SrMg(111) deposited on Al4C3(0001) by r2SCAN+rVV10 (remark: this method failed a lab check: work of separation) → work of separation 1.24 J/m²
Sn(100) deposited on CuScS2(11-20) by r2SCAN+rVV10 (remark: this method failed a lab check: work of separation) → work of separation 0.75 J/m²
IrO2(101) (rutile structure) with an Ag(111) overlayer by r2SCAN+rVV10 → work of separation 1.51 J/m², work of adhesion (at most twice the metal's surface energy) 1.51 J/m², contact angle 77 degrees, spacing 1.85 Å
YPt3(100) deposited on TiSi2(010) [Cmcm] by r2SCAN+rVV10 → work of separation 4.55 J/m², shortest distance across 2.36 Å, contact potential 0.79 eV